DFT results

Within HSE03, Zr2SiGe (space group Pmn21) is found to have an atomic volume of 18 Å³ per atom. Within PET-OMAD-S (machine-learned potential), trigonal Rh9Sb2Ti (space group P-3m1, No. 164) is found to have a G_Hill of 107.4 GPa, an E_VRH of 275.1 GPa, an elastic modulus C11 of 375.9 GPa, an elastic modulus C12 of 139.0 GPa, an elastic modulus C13 of 115.4 GPa and an elastic modulus C33 of 388.1 GPa. Within PET-OMAD-S (machine-learned potential), rhombohedral As3Ga2In2P (space group R3m, No. 160) is found to have a lowest q = 0 optical phonon frequency ν_opt (minus sign if imaginary) of 35.40 1/cm. Al3PAs2 (space group I-4m2) (-0.8% biaxial strain in the (110) plane) was studied in hybrid DFT (HSE06), where its calculated band-gap energy equals 2.1 eV. orthorhombic AgPd2Sr2 (space group Immm, No. 71) (strained +1.5% in shear between [010] and [100]) was studied in hybrid DFT (HSE06), where its near-Fermi-level density of states (DOS, window half-width ≈ 0.2 eV) equals 0.270 states/eV per atom, its strain energy per atom equals 0.587 meV/atom and its shear stress component equals 0.502 GPa. Within DFT (r2SCAN), Ga4AlP5 (space group I-4) (remark: without LO-TO splitting) is found to have a highest Γ-point phonon frequency of 436 1/cm. Within hybrid DFT (HSE06), 1T-palladium diselenide (-2% strain applied along the [0001] axis) is found to have a lowest q = 0 optical phonon frequency ν_opt (minus sign if imaginary) of 142.8 1/cm. BiSBr (space group P-1) was studied in HSE06+D3(BJ), where its maximum phonon frequency at Γ (simulation cell) equals 300.3 1/cm. Within DFT (r2SCAN), hexagonal LaMg3 (space group P63/mmc, No. 194) is found to have a near-Fermi-level density of states (DOS, window half-width ≈ 0.2 eV) of 0.900 states/eV per atom. tetragonal La2NiP2 (space group I4/mmm, No. 139) was studied in hybrid DFT (HSE06) (remark: without LO-TO splitting), where its highest Γ-point phonon frequency equals 394 1/cm. Within MACE-MPA-0 (machine-learned potential), tetragonal As2NiSrV (space group I-4m2, No. 119) (remark: without LO-TO splitting) is found to have a highest Γ-point phonon frequency of 243 1/cm. CrSi2-type tantalum digermanide was studied in rev-vdW-DF2 (remark: without LO-TO splitting), where its highest Γ-point phonon frequency equals 237 1/cm. Within DFT (PBEsol), tetragonal Al2Se5 (space group I4/m, No. 87) ((001)-plane biaxial strain: +1%) is found to have a strain energy per atom of 0.577 meV/atom and an average in-plane normal stress (+ tensile, − compressive) of 0.450 GPa. Within HISS, orthorhombic AlBrS (space group Pmn21, No. 31) (cell parameters taken from GaSBr) is found to have a calculated band-gap energy of 4.2 eV. Within TPSS, monoclinic Br4K2Pb (space group C2/m, No. 12) (remark: doubtful) is found to have a directional harmonic mean hole mass ⟨1/m_h*⟩⁻¹ of 1.009 m0. Within rVV10, monoclinic Pt2S3Se3Ti (space group Cm, No. 8) ((001)-plane biaxial strain: -1.5%) is found to have a strain energy per atom of 4.428 meV/atom and an average in-plane normal stress (+ tensile, − compressive) of -2.262 GPa.